r2SCAN+rVV10 gives a (001)-oriented ferroelectric PbZr0.5Ti0.5O3 film (P4mm) sandwiched between short-circuited cobalt-terminated CoAl(001) electrodes (16 cation planes thick, ending in (Zr,Ti)O2 below and PbO above, ordered alloy, CsCl-type CoAl strained to fit the film, abrupt single-domain model, polarized toward the top interface, at the interface that the polarization points toward) (remark: not checked against measurements) an O(film)–Co(electrode) contacts per unit interface area of 6.3 per nm², a minimum O(film)–Co(electrode) interatomic distance d_min of 2.05 Å, an average O–Co contact length (O in the film, Co in the electrode) of 2.15 Å, a Pb(film)–Co(electrode) contacts per unit interface area of 18.9 per nm², a minimum Pb(film)–Co(electrode) interatomic distance d_min of 2.43 Å and an average Pb–Co contact length (Pb in the film, Co in the electrode) of 2.75 Å.